DFT results

Within r2SCAN, ZrHf$_4$C$_4$(001) [I4/m] (outermost layer ZrHf4C4, subsurface ZrHf4C4) is found to have a C surface-atom displacement along the outward normal, referenced to the slab center of 0.01 Å, a Hf surface-atom displacement along the outward normal, referenced to the slab center of -0.09 Å and a Zr surface-atom displacement along the outward normal, referenced to the slab center of 0.03 Å.

Within r2SCAN, the (100) surface of Ni3ZnB2 [C2/m] (ending in Ni over B) is found to have a Ni surface-atom displacement along the outward normal, referenced to the slab center of -0.15 Å.